Simulation summary

| formula | case | functional | remark | polar cation–anion off-centring along the film normal in cation layer 1 [Å] | polar cation–anion off-centring along the film normal in cation layer 2 [Å] | polar cation–anion off-centring along the film normal in cation layer 3 [Å] | polar cation–anion off-centring along the film normal in cation layer 4 [Å] | polar cation–anion off-centring along the film normal in cation layer 5 [Å] | polar cation–anion off-centring along the film normal in cation layer 6 [Å] |
|---|---|---|---|---|---|---|---|---|---|
| a shorted capacitor of wurtzite AlN (0001) between RuAl(110) electrodes | 8 cation planes thick, CsCl-type RuAl strained to fit the film, abrupt single-domain model, polarized from bottom to top, with one N moved from the film's outermost layer into the electrode at the top interface, one per 83 Å², neutral cell, planes counted from the interface that the polarization points away from | r²SCAN+rVV10 | not checked against measurements; the electrode is strained by up to 6.2%; an electrode reconstructed | 0.57 | 0.58 | 0.58 | 0.58 | 0.58 | 0.58 |
| KNbO3(001) thin-film capacitor (polar tetragonal P4mm phase) with Rh-terminated RhAl(001) electrodes at zero bias (short circuit) | 16-cation-plane film, NbO2-terminated at the bottom and KO-terminated at the top, RhAl (CsCl type) strained to the film in-plane lattice, sharp interfaces, single domain, polarization up toward the top electrode, plane numbering starting at the interface the polarization points away from | r²SCAN+rVV10 | not checked against measurements; the electrode is strained by up to 5.6% | 0.08 | 0.12 | 0.15 | 0.10 | 0.15 | 0.10 |